Q: What does HSEsol give for Nb₆CP₂(1 1 0) in C2/m (film thickness 9.5 Å) (remark: doubtful: it includes the strain energy of another functional's geometry)?
A: The surface energy is 3.09 J/m2.

Task: estimate the HISS result for IrCoPtAl(1 1 0) in P4mm (film thickness 7.8 Å) (remark: doubtful: it includes the strain energy of another functional's geometry).
Answer: surface energy 2.26 J/m2

Task: estimate the HISS result for Pt₂Ag(101̄0) in P3̄m1 (film thickness 11.9 Å) (remark: doubtful: it includes the strain energy of another functional's geometry).
Answer: surface energy 1.64 J/m2

Task: estimate the optPBE-vdW result for SrAgVTe₃(0 1 0) in P2₁/m (film thickness 8.4 Å) (remark: doubtful: it includes the strain energy of another functional's geometry).
Answer: surface energy 0.53 J/m2